Calculated properties

r2SCAN ΔSCF on r2SCAN+rVV10 geometries predicts that a surface Cu atom (bonded to H and 9 Cu; 0.1 Å above the adsorbate-free surface's top heavy atom; one of 3 alike) beside the adsorbed product of the step H2O → OH* + H* (H2O dissociates at a bond to H) on adsorbate-free Cu(111) (adsorbate coverage of 1.14 per nm²) (remark: the product may have lower forms) has a Cu 2p3/2 BE (vs. E_F, one-point calibration to experiment) of 932.68 eV, a Cu 2p3/2 chemical shift referenced to the substrate's own Cu 2p3/2 line of -0.12 eV, a Cu 2p3/2 initial-state shift vs. the substrate line of -0.14 eV and a ΔBE_final(Cu 2p3/2) vs. substrate peak of 0.02 eV.